Calculated properties

DFT (LDA) gives IrCu₂Al₄ (space group Cmmm) a density of states within about 0.2 eV of the Fermi level of 0.240 states/eV per atom, a shear modulus (Hill average) of 92.84 GPa, a Young's modulus (Hill average) of 232.3 GPa, a Poisson's ratio (Hill average) of 0.251, a longitudinal speed of sound in a polycrystal of 6.197 km/s and a transverse speed of sound in a polycrystal of 3.573 km/s.